DFT results

MoTe2, sheet / r2SCAN / ionization energy: 5.06 eV
ordered W0.5Mo0.5O3, 2D slab, -1.5% biaxial strain in its plane / r2SCAN (remark: doubtful) / ionization energy: 8.25 eV